## Ba-alloyed SrTiO3 perovskite with 4 Ba on the Sr sublattice per 8 formula units, one quasi-random cell, (111) film at 0% biaxial strain, space group Cc, pseudocubic axes a ≤ b ≤ c, single domain at 0 K and fixed strain
PBEsol results
remark: the same calculation in r2SCAN+rVV10 missed its lab check; for one orientation of the dopants; seems to include a switch that may be irreversible; the cell is polar, so this may be a frozen ferroelectric's response; r2SCAN+rVV10 missed a lab check of how strain shifts anatase's soft mode; omits the quantum motion that keeps real SrTiO3 non-polar
polarization induced by 1 MV/cm (normal to the film, in the softer sense): 46.36 μC/cm²
energy density stored at 1 MV/cm (normal to the film, in the softer sense): 4.06 J/cm³